A surface O atom (bonded to Ir, and to Nb of the adsorbate; 0.9 Å above the adsorbate-free surface's top heavy atom) beside reacted NbCl5 (split into Cl4Nb (on Ir and O) and Cl (on Ir)) on Ir(111), with a quarter layer of O in fcc hollows (2×2) (coverage 0.98 per nm²) was studied in RPBE ΔSCF on r2SCAN+rVV10 geometries (remark: its lab check passed, but had no case like this; other products may be lower), where its O 1s BE (vs. EF, one-point calibration to experiment) equals 529.92 eV.
Within PBEsol ΔSCF on r2SCAN+rVV10 geometries, a surface O atom (bonded to 2 Hf, and to Al of the adsorbate; 0.7 Å below the adsorbate-free surface's top heavy atom) beside the adsorbed product of the step O-AlMe(OiPr)* + H2O → O-Al(OH)(OiPr)* + CH4 (earlier: AlMe2(OiPr) monomer binds at O-H and loses Me as CH4) on hydroxylated m-HfO2(-111) slab with 2.3 singly coordinated and 2.3 bridge-bonded OH groups per nm² of surface (adsorption density 0.76 nm⁻²) (remark: its lab check passed, but had no case like this; the product may have lower forms) is found to have an O 1s core ionization energy (relative to the vacuum level of the surface with no adsorbate, calibrated using one experimental peak) of 535.38 eV and an O 1s BE shift from the substrate signal of 0.04 eV.
An O atom (bonded to C and Ti, and to Al of the surface; O-C 1.45 Å, O-Ti 1.95 Å, O-surface Al 1.84 Å) of intact adsorbed Ti(OiPr)4 on amorphous Al2O3 with 7.2 OH groups/nm² (adsorption density 0.45 nm⁻²) was studied in HSE06 ΔSCF on r2SCAN+rVV10 geometries (remark: its lab check passed, but had no case like this; one small patch, and a learned potential made the glass; the surface is metastable, as it has a lower form; a bond of the surface opens), where its O 1s core ionization energy (relative to the vacuum level of the surface with no adsorbate, calibrated using one experimental peak) equals 537.46 eV and its O 1s BE shift from the substrate signal equals 1.47 eV.
A surface O atom (bonded to H and Si, and to In of the adsorbate; donating an H bond to O; 0.1 Å below the adsorbate-free surface's top heavy atom) beside intact adsorbed InI3 on α-cristobalite SiO2(101) surface with 4.9 single silanol groups per nm² (adsorption density 0.61 nm⁻²) was studied in r2SCAN ΔSCF on r2SCAN+rVV10 geometries (remark: its lab check passed, but had no case like this), where its O 1s core ionization energy (relative to the vacuum level of the surface with no adsorbate, calibrated using one experimental peak) equals 539.08 eV, its O 1s BE shift from the substrate signal equals 1.11 eV, its O 1s XPS shift due to initial-state effects, measured from the substrate's own peak equals 1.24 eV and its final-state term of ΔEB(O 1s) relative to the substrate peak equals -0.13 eV.
An O atom (in C5H14NOSn; bonded to H and Sn, and to Zn of the surface; donating an H bond to O) of the adsorbed product of the step O-Sn(iPr)(NMe2)2* + H2O → O-Sn(iPr)(NMe2)(OH)* + HNMe2 (earlier: Sn(iPr)(NMe2)3 binds at O-H and loses NMe2 as HNMe2) on hydroxylated wurtzite ZnO(0001) surface with 5.6 OH per nm² in bridge sites (adsorption density 0.92 nm⁻²) was studied in HSE06 ΔSCF on r2SCAN+rVV10 geometries (remark: its lab check passed, but had no case like this; the slab has an unscreened polarization field; the slab's own field lowers the top's lines by roughly 0.2 eV against the substrate's; the product may have lower forms), where its O 1s core ionization energy (relative to the vacuum level of the surface with no adsorbate, calibrated using one experimental peak) equals 534.40 eV and its O 1s BE shift from the substrate signal equals 1.29 eV.
An O atom (in ClMoO2; bonded to Mo, and to Zr of the surface; O-Mo 1.78 Å, O-surface Zr 2.14 Å) of reacted MoO2Cl2 (split into ClMoO2 (on O and Zr) and Cl (on Zr)) on clean m-ZrO2(001) (adsorption density 0.93 nm⁻²) was studied in PBEsol ΔSCF on r2SCAN+rVV10 geometries (remark: its lab check passed, but had no case like this; the surface is metastable, as it has a lower form; other products may be lower), where its O 1s core ionization energy (relative to the vacuum level of the surface with no adsorbate, calibrated using one experimental peak) equals 536.80 eV and its O 1s BE shift from the substrate signal equals 0.98 eV.
Within PBEsol ΔSCF on r2SCAN+rVV10 geometries, an O atom (in C2H6AlO; bonded to H and Al) of the adsorbed product of the step O-AlEt2* + H2O → O-AlEt(OH)* + C2H6 (earlier: AlEt3 monomer binds at O-H and loses Et as C2H6) on amorphous Ta2O5 with 4.7 OH per nm² (coverage 0.79 per nm²) (remark: its lab check passed, but had no case like this; one small patch, and a learned potential made the glass; the surface is metastable, as it has a lower form; the product may have lower forms) is found to have an O 1s core ionization energy (relative to the vacuum level of the surface with no adsorbate, calibrated using one experimental peak) of 535.14 eV and an O 1s BE shift from the substrate signal of -0.20 eV.
A surface O atom (bonded to 2 La, and to Ta of the adsorbate; 0.1 Å above the adsorbate-free surface's top heavy atom) beside the adsorbed product of the step O-H* + Ta(NMe2)5 → O-Ta(NMe2)4* + HNMe2 on hydroxylated hexagonal La2O3(0001), with 10.0 OH per nm² (coverage 0.83 per nm²) was studied in HSE06 ΔSCF on r2SCAN+rVV10 geometries (remark: its lab check passed, but had no case like this; one of several forms of this termination; the surface is metastable, as it has a lower form; the product may have lower forms; a little less sure, as it converged slowly), where its O 1s core ionization energy (relative to the vacuum level of the surface with no adsorbate, calibrated using one experimental peak) equals 532.81 eV.
An O atom (in C5H2F6O2; bonded to C, and to Ge of the surface; accepting an H bond from O) of reacted hexafluoroacetylacetone (enol) (turned into C5H3F6O3 (with OH from the slab, on Ge)) on Ge(100)-(2×1) with one OH and one H coadsorbed on each dimer in a non-alternating arrangement along the row (adsorption density 0.78 nm⁻²) was studied in r2SCAN ΔSCF on r2SCAN+rVV10 geometries (remark: its lab check passed, but had no case like this; other products may be lower), where its O 1s core ionization energy (relative to the vacuum level of the surface with no adsorbate, calibrated using one experimental peak) equals 536.31 eV.
A surface O atom (bonded to 2 Ga, and to Al of the adsorbate; 0.4 Å above the adsorbate-free surface's top heavy atom) beside reacted AlMe3 (split into C2H6Al (on Ga and O) and CH3 (on Ga)) on adsorbate-free β-Ga2O3(010) (adsorption density 0.73 nm⁻²) was studied in r2SCAN ΔSCF on r2SCAN+rVV10 geometries (remark: its lab check passed, but had no case like this; the surface is metastable, as it has a lower form; other products may be lower), where its O 1s core ionization energy (relative to the vacuum level of the surface with no adsorbate, calibrated using one experimental peak) equals 537.76 eV, its O 1s BE shift from the substrate signal equals 1.42 eV, its O 1s XPS shift due to initial-state effects, measured from the substrate's own peak equals 1.30 eV and its final-state term of ΔEB(O 1s) relative to the substrate peak equals 0.12 eV.
An O atom (bonded to 2 Zr at 1.99 to 2.18 Å and 1 La at 2.19 Å; bonded to the added La; 2.6 Å into the monoclinic ZrO2(010) from the electrode's outer plane) at La on Ti's site (0.6 Å outside the electrode's outer plane) in a stack of metal-insulator-metal stack of monoclinic (010) ZrO2 with (001) TiN electrodes and an additional oxygen dose of 5.5 × 10¹⁴ atoms/cm² was studied in r2SCAN ΔSCF (remark: atoms' shifts narrowly missed their lab check; one small model of the interface; the oxide's binding energies are probably too high), where its Fermi-level-referenced O 1s binding energy (calibrated with one measured line) equals 529.81 eV.
Within HSE06 ΔSCF on r2SCAN+rVV10 geometries, a surface O atom (bonded to Ti, and to Zr of the adsorbate; level with the adsorbate-free surface's top heavy atom) beside reacted Zr(NMe2)4 (turned into C8H26N4Zr (with H2 from the slab, on O)) on hydroxylated anatase TiO2(001), with 4.7 terminal OH per nm² (coverage 0.78 per nm²) (remark: its lab check passed, but had no case like this; the real surface's full reconstruction is left out; other products may be lower) is found to have an O 1s core ionization energy (relative to the vacuum level of the surface with no adsorbate, calibrated using one experimental peak) of 535.38 eV and an O 1s BE shift from the substrate signal of -0.38 eV.
Within r2SCAN ΔSCF on r2SCAN+rVV10 geometries, an O atom (in C5O5W; bonded to C, and to 3 Ta of the surface; one of 3 alike) of reacted W(CO)6 (split into C5O5W (on Ta) and CO (on Ta)) on bare Ta(110) slab (adsorption density 0.81 nm⁻²) (remark: its lab check passed, but had no case like this; other products may be lower) is found to have an O 1s BE (vs. EF, one-point calibration to experiment) of 532.04 eV.
Within HSE06 ΔSCF on r2SCAN+rVV10 geometries, an O atom (bonded to H and C, and to Mg of the surface; donating an H bond to O) of intact adsorbed iPrOH on bare MgO (100) substrate (adsorption density 0.71 nm⁻²) is found to have an O 1s core ionization energy (relative to the vacuum level of the surface with no adsorbate, calibrated using one experimental peak) of 537.10 eV and an O 1s BE shift from the substrate signal of 3.40 eV.